Computed values

Crystal; Symmetry; System; Theory; Remark; Result; observed
Ga2Zr5C3; R-3m; -; r2SCAN meta-GGA; -; "density 6.46 g/cm³; energy above competing phases 16 meV/atom; cohesive energy 6.58 eV/atom; states at Fermi level 0.26 per eV per atom"; -
ferroelectric TaLiO3; -; -; HSE06, of the electrons alone, at long wavelengths; -; "birefringence 0.004; refractive index 2.079"; size of the birefringence = 0.002 (at 632.8 nm), refractive index = 2.18 (at 633 nm, zero field)
BiSiTe3; P-31m; -; r2SCAN+rVV10; -; "shear modulus 13 GPa; Young's modulus 32 GPa"; -
Ti3ON; Pm; (10-2) surface; r2SCAN meta-GGA; -; surface energy 1.22 J/m²; -
stannite-type HgCu2GeTe4; -; -; r2SCAN+rVV10; -; "free path beyond which half of the heat is carried at 300 K by the Boltzmann equation in r2SCAN 80.8 nm; share of the heat-carrying phonons' scattering that is by four-phonon collisions at 300 K by the Boltzmann equation in r2SCAN 22.9 %"; -
CsHg3Bi; Cmcm; (201) surface; r2SCAN+rVV10; -; surface energy 0.44 J/m²; -
Y2AgHg; Fm-3m; -; r2SCAN meta-GGA; -; bulk modulus 74 GPa; -
Ti3Mn; Immm; -; r2SCAN+DMFT at 600 K with a fixed double counting; with mostly assumed scattering; paramagnet's electronic thermal conductivity at 600 K by DMFT 26.7 W/(m K); -